Simulation summary

r2SCAN + SOC gives rhombohedral K₂Pd₃PtSe₆ (R3̄m) a valence spin splitting of 0.00 meV, a valence spin splitting coefficient α of 0.00 eV Å, a conduction spin splitting of 0.00 meV and a conduction spin splitting coefficient α of 0.00 eV Å.

r²SCAN predicts that tetragonal Mg₅NiZn₄ (P4/mmm) has a states at the Fermi level of 0.31 per eV per atom.

r²SCAN predicts that tetragonal Ba₂MgF₆ (I4/mmm) has an electron mass (in the ab plane) of 0.58 m_e and an electron mass (along c) of 0.98 m_e.

r²SCAN predicts that tetragonal VPd₆Ga (P4/mmm) has an electrons per atom (filled shells, Ga 4p) of 1.9 and a band centre from the Fermi level (filled shells, Ga 4p) of -4.00 eV.

HSE gives FeGa2Se4 (P-42m) a calculated band gap of 2.09 eV.

r²SCAN predicts that tetragonal Zr₄Bi₂Sb (I4̄2d) has a resistivity times mean free path along worst axis of 33.6 ×10⁻¹⁶ Ω m².

r²SCAN predicts that monoclinic Ca₅ZnO₆ (C2/m) has an elastic constant (C44) of 63.6 GPa, an elastic constant (C55) of 69.4 GPa, an elastic constant (C66) of 69.0 GPa, an elastic constant (C15) of 5.6 GPa, an elastic constant (C25) of -9.0 GPa and an elastic constant (C35) of -0.8 GPa.

r²SCAN gives CrMn2Zn (P4/mmm) a nearest neighbours (Cr–Mn) of 2.63 Å and a nearest neighbours (Mn–Zn) of 2.64 Å.

r²SCAN gives cubic Ca₁₂Ag₆In (Im3̄) a volume of 30.7 Å³ per atom.

r²SCAN predicts that tetragonal Sc₂Pt₄GaSi₃ (P4̄m2) has an absorption of a small sphere in water (400 to 700 nm) of 15 μm²/μm³ and an absorption of a small sphere in water (700 to 1350 nm) of 7.1 μm²/μm³.

r²SCAN predicts that orthorhombic MgIn₂Ga₄ (Cmmm) has an electrons per atom (filled shells, In 5s) of 1.2, a band centre from the Fermi level (filled shells, In 5s) of -4.75 eV, an electrons per atom (filled shells, In 5p) of 1.7, a band centre from the Fermi level (filled shells, In 5p) of -3.61 eV, an electrons per atom (filled shells, Ga 4s) of 1.3 and a band centre from the Fermi level (filled shells, Ga 4s) of -5.55 eV.

r2SCAN+rVV10 gives HfSe2 (R-3m) an elastic constant (C11) of 123 GPa, an elastic constant (C12) of 24.8 GPa, an elastic constant (C13) of 8.8 GPa, an elastic constant (C33) of 33.9 GPa, an elastic constant (C44) of 4.6 GPa and an elastic constant (C14) of -1.2 GPa.

r²SCAN gives cubic LaIn₇ (Fm3̄m) (remark: metallic, and in good metals electrons carry most of the heat) a bulk over shear modulus of 2.75, a longitudinal sound speed of 3.08 km/s, a transverse sound speed of 1.52 km/s, a mean sound speed of 1.71 km/s, a Debye temperature of 170 K and a minimum lattice thermal conductivity of 0.38 W/(m K).

r²SCAN predicts that monoclinic NaHgF₄ (C2/m) has a nearest neighbours (Hg–F) of 2.07 Å and a nearest neighbours (Na–F) of 2.32 Å.

r2SCAN + SOC predicts that rhombohedral Cs₄HgAs₂ (R3̄m) has a valence spin splitting of 0.00 meV, a valence spin splitting coefficient α of 0.00 eV Å, a conduction spin splitting of 0.00 meV and a conduction spin splitting coefficient α of 0.00 eV Å.

r2SCAN+U predicts that monoclinic CaSnVO₅ (C2/c) has a sizes of spin moments (with spin-orbit coupling, V) of 0.72 μB.

r²SCAN gives hexagonal ZrAu₃Al₂ (P6₃/mmc) a wavelength (dip in reflectance) of 420 nm and a reflectance (dip in reflectance) of 44 %.

r2SCAN+rVV10 gives orthorhombic C₆H₁₂Cl₂GeSe₂ (Cmc2₁) a formation energy of -0.21 eV per atom.

r²SCAN gives trigonal La₂RhPd₃Sn₂ (P3m1) a mean Bader basin volume (La) of 21.5 Å³, a mean Bader basin volume (Rh) of 21.8 Å³, a mean Bader basin volume (Pd) of 21.5 Å³ and a mean Bader basin volume (Sn) of 23.1 Å³.

r2SCAN+rVV10 gives monoclinic C₇H₆F₂ (P2₁/c) a formation energy of -0.34 eV per atom.

r2SCAN+rVV10 predicts that orthorhombic LuScS₂Cl₂ (Pmm2) has a hole density of states mass of 2.0 m_e, an effective density of valence states at 300 K of 7.1e+19 per cm³ and a distance to the next valence band of 0.07 eV.

r2SCAN+rVV10 gives K2AgGeBr5 (Cmc21) a volume of 29.9 Å³ per atom.

r2SCAN+rVV10 gives RbKAgBi (Amm2) an electron mass (along c) of 0.20 m_e, an electron mass (along a) of 0.21 m_e and an electron mass (along b) of 0.29 m_e.

r²SCAN predicts that A15 Nb₃Bi has a plasma frequency of 2.01 eV, a rms Fermi velocity of 2.99 ×10⁵ m/s and a resistivity times mean free path of 39.0 ×10⁻¹⁶ Ω m².